DFT (r2SCAN) gives substitutional Mn on the B site at the P-core 30° Shockley partial in boron phosphide (BP) (space group F4̄3m, no. 216) (Burgers vector 1/6⟨112⟩, line along ⟨110⟩, glide plane (111), core structure: glide set, with its core atoms paired along the line, one defect per 12.8 Å of line) a shortest interatomic distance from Mn in the bulk crystal (charge state -1) of 2.21 Å, a Löwdin charge of Mn in the bulk, charge state -1 of 0.88 e and a Hirshfeld μ(Mn), bulk site, charge state -1 of 3.72 μB.
DFT (r2SCAN) predicts that manganese interstitial at the extrinsic Frank partial in silicon (Si) (space group Fd3̄m, no. 227) (Burgers vector 1/3⟨111⟩, line along ⟨110⟩, fault plane (111), core structure: 5/7 ring, with every atom fourfold, one defect per 15.4 Å of line) has a shortest interatomic distance to Mn at the core in charge state +1 of 2.37 Å, a net atomic charge of Mn at the dislocation core from Löwdin population analysis, charge state +1 of 0.88 e, a m_Hirshfeld(Mn) at the dislocation core, q = +1 of 3.59 μB, a distance of the lowest-energy site from the dislocation core centre, charge state +1 of 2.3 Å and a percentage excess in Voronoi volume, in the pristine core, at its preferred site in charge state +1 of 5.1 %.
DFT (r2SCAN) gives an extra manganese atom in organosilicate glass (SiCOH) in which every Si bears one methyl group (q = +1, average of the lowest-energy sites of the cells) (remark: this method missed its lab check; the glass is a bond-switching model) a distance from Mn to its nearest neighbor of 2.23 Å.